reaction of adsorbed cyclo[C(CH₂CH₃)CH(O)CHCHCHCH] with adsorbed O to adsorbed cyclo[C(CH₂CH₂)CH(O)CHCHCHCH] and OH on Ru(101̄1) | harmonic transition-state theory on rev-vdW-DF2 (remark: this method missed its lab check on barriers) | log₁₀(k1/s⁻¹), forward step, per site with θ = 1 for each adsorbed reactant, T = 200 °C -1.0 | log₁₀(k1/s⁻¹), forward step, per site with θ = 1 for each adsorbed reactant, T = 300 °C 1.2 | log₁₀(k1/s⁻¹), forward step, per site with θ = 1 for each adsorbed reactant, T = 400 °C 2.8 | log10 of the reverse rate constant in s⁻¹ at 300 °C, per site at unit coverages 3.6
amorphous InGaZnO₄ containing an H_i defect, averaged over 11 sites with neighbourhood 1 In + 1 Zn | hybrid DFT (HSE06) (remark: a learned potential made the glass; probably too shallow; leaves out levels buried in the valence band) | occupied KS level of H measured from the conduction-band minimum, q = -1 -2.07 eV
the reaction Al(Me-amd)(CH3)2* → Al(CH3)2* + Me-amd* on Cu(111), Me-amd: N,N'-dimethylacetamidinate | r2SCAN+rVV10//rev-vdW-DF2 (remark: this method puts whole depositions too far uphill) | ΔEr (each adsorbed species calculated separately) 0.61 eV
LuNiAl₂ (Cmcm, #63), at the r2SCAN equilibrium geometry, lattice constants ordered a < c < b | LAK | Sharvin conductance per unit area through the (001) plane 0.332 ×10¹⁵ S/m² | Sharvin conductance per unit area through the (100) plane 0.551 ×10¹⁵ S/m² | Sharvin conductance per unit area through the (010) plane 0.372 ×10¹⁵ S/m² | Sharvin conductance per unit area through the (110) plane 0.546 ×10¹⁵ S/m² | Sharvin conductance per unit area through the (101) plane 0.504 ×10¹⁵ S/m² | Sharvin conductance per unit area through the (011) plane 0.385 ×10¹⁵ S/m²